Calculated properties

Hf2WSi3C6 (P3m1), neutral C vacancy (site 3 of 6), 36-atom cell by DFT-r2SCAN → mean radial shift ⟨Δr⟩ of the defect's first neighbours (negative if inward) -0.148 Å, largest displacement magnitude among host-lattice atoms 0.161 Å
cadmium selenide (CdSe) (Pmmn, no. 59), (100) face, film thickness 8.6 Å by DFT-HSE06 → EA 4.11 eV; vs experiment: CdSe (hexagonal, P63mc): electron affinity 4.95 eV
ordered Sn0.25Ge0.75(110) surface (Pmm2, no. 25), 10.6 Å thick hydrogen-passivated film by DFT-r2SCAN → EA 3.58 eV
WPt6Zn (P4/mmm, no. 123), neutral Pt_Zn, 32 atoms/cell by DFT-PBEsol → electronic density of states near the Fermi level (within about 0.4 eV) 0.677 states/eV per atom
Ta8Ir(110) surface (I4/mmm, no. 139), film thickness 20.5 Å by HSE12s → electronic density of states near the Fermi level (within about 0.2 eV) 0.782 states/eV per atom
Al6NP3As2 (Pm, no. 6) by DFT-HSE06 → theoretical band gap Eg 0.85 eV
Cs2BaCd2Te4 (C2/m) by DFT-r2SCAN → formation energy from the elements -1.22 eV/atom
Sc2Rh4Cu2B (I4/mmm), Al substituting for B, 1 in 4 by DFT-HSE06 → energy of substitution 1.46 eV
BiSbSe4 (P-1, no. 2) by MS-PBEl → electron effective mass 0.19 m_e
nickel metavanadate (NiV2O6) (C2/c, no. 15), (001) face, film thickness 8.0 Å by DFT-PBEsol → surface formation energy 0.79 J/m^2
FeCoPt4Ni2(100) surface (I4/mmm, no. 139), film thickness 9.5 Å by DFT-PBEsol → avg. NN distance rNN 2.576 Å, slab thickness between the outermost nuclei 7.519 Å, minimum interatomic distance 2.544 Å
TiHf2NbO8(010) surface (Cmmm, no. 65), film thickness 10.2 Å by DFT-HSE06 → electronic density of states near the Fermi level (within about 0.2 eV) 0.105 states/eV per atom, spin polarization around the Fermi energy 100 %, largest atomic spin magnetic moment 0.731 μB
Y3GeTe2 (P-3m1) by r²SCAN+SOC → electronic density of states near the Fermi level (within about 0.2 eV) 0.324 states/eV per atom
PoBiBr (P3m1) by r²SCAN+D3(BJ) → orientationally averaged effective hole mass (harmonic average) 0.799 m_e
AgS2 (Cc, no. 9), Cl_S (site 3 of 4), substitution level 1/32 by DD-r²SCANH → theoretical electronic gap between occupied and empty levels 1.406 eV, total magnetic moment per cell 1 μB, largest atomic spin magnetic moment 0.276 μB
AgCuSb(100) surface (P4/nmm, no. 129), film thickness 12.5 Å by WC (remark: doubtful: it includes the strain energy of another functional's geometry) → surface formation energy 0.80 J/m^2
Zr5Ga3 (I4/mcm, no. 140) by PET-OMAD-S (machine-learned potential) → Hill shear modulus 40.36 GPa, Hill Young's modulus EH 107.1 GPa, C11 185.8 GPa, C12 84.14 GPa, C13 57.85 GPa, C33 165.8 GPa
stannite Cu2CdGeTe4, Bi_Te, substitution level 1/16 by DFT-HSE06 → theoretical electronic gap between occupied and empty levels 0.000 eV
Ca2ZrO4 (Pbam) by MACE-MPA-0 (machine-learned potential) → formation energy from the elements -3.32 eV/atom
Co2ZnSi (Cmmm) by r²SCAN+rVV10 → electronic density of states near the Fermi level (within about 0.4 eV) 0.477 states/eV per atom
TiCu7Al5 (C2) by HISS → electronic density of states near the Fermi level (within about 0.4 eV) 0.233 states/eV per atom
TiHg, (101) surface slab, roughly 14 angstroms thick by DFT-HSE06 → theoretical band gap Eg 0.00 eV
Ni2CuIn2 (P-3m1, no. 164) by DFT-PBEsol → formation energy from the elements -0.06 eV/atom
Cs2SbOF5(100) surface (I4mm, no. 107), film thickness 12.6 Å by HISS (remark: doubtful: it includes the strain energy of another functional's geometry) → surface formation energy 0.10 J/m^2